DFT results

In2GaAl2P3Sb2 (C2, monoclinic) was studied in DFT (r2SCAN), where its electron band mass equals 0.13 m0.

AuN2Te (P-1) was studied in OFR2, where its electron band mass equals 0.77 m0.

Within r2SCAN+D3(BJ), Ga4Ge4Te3S (Pm, monoclinic) is found to have an electron band mass of 0.17 m0.

Within DFT-LDA, CaMgSi2P4 (I-4, tetragonal) is found to have an electron band mass of 0.29 m0.

Within rVV10, a sheet of Ge2SnF8 (C2/m) (2 layers) is found to have an electron band mass of 0.93 m0.

A sheet of Bi2Sb4SeTe8 (C2/m) (2 layers) was studied in HSEsol, where its electron band mass equals 0.10 m0.

Mg2CdHf3N6 (magnesium cadmium hafnium nitride) (P31m, trigonal) was studied in hybrid DFT (HSE06), where its electron band mass equals 0.73 m0.

In2Al2PSb3 (Cm) was studied in hybrid DFT (HSE06), where its electron band mass equals 0.10 m0.

Within r2SCAN+D3(BJ), a 2D form of USeO5 (P21/m, monoclinic) (2 layers thick) (remark: doubtful) is found to have an electron band mass of 8.90 m0.

A sheet of MgI2 (R-3m) (3 layers) was studied in HSE06+D3, where its electron band mass equals 0.38 m0.

AlGa4N3As2 (P1, triclinic) was studied in hybrid DFT (HSE06), where its electron band mass equals 0.13 m0.

A 2D form of Sn2PtS6 (tin platinum sulfide) (C2/m, monoclinic) (2 layers thick) was studied in HSE06+D3, where its electron band mass equals 0.65 m0.